First-principles data

non-crystalline HfO2 with 6.7 surface OH groups per square nanometer, HfCl4 adsorbed on a full inhibitor layer of isopropanol (bound by iPrOH + OH* → C3H7O* + H2O; 5.0 per nm²), 1.19 nm² cell by rev-vdW-DF2//r²SCAN+rVV10 (remark: not checked against measurements; one patch of a glass that a learned potential made) -> adsorption energy for molecular (undissociated) adsorption, negative if favourable -0.40 eV
clean amorphous Al2O3, HfCl4 adsorbed on a full inhibitor layer of aniline (bound by aniline → C6H6N* + H*; 2.7 per nm²), less one molecule per cell,, 1.11 nm² cell by rev-vdW-DF2//r²SCAN+rVV10 (remark: not checked against measurements; one patch of a glass that a learned potential made) -> adsorption energy for molecular (undissociated) adsorption, negative if favourable -1.55 eV
bare W(110), MoO2Br2 adsorbed, 1.13 nm² cell by r²SCAN+rVV10 (remark: a lower, reacted state exists) -> adsorption energy for molecular (undissociated) adsorption, negative if favourable -5.62 eV
amorphous SiO2 with 4.1 OH per nm², bis(cyclopentadienyl)dihydridomolybdenum adsorbed on a full inhibitor layer of acetic acid (bound by AcOH + OH* → C2H3O2* + H2O; 3.4 per nm²), less one molecule per cell,, 1.45 nm² cell by ωB97M-V//r²SCAN+rVV10 (remark: not checked against measurements; one patch of a glass that a learned potential made; the slab has a lower form) -> adsorption energy for molecular (undissociated) adsorption, negative if favourable -0.74 eV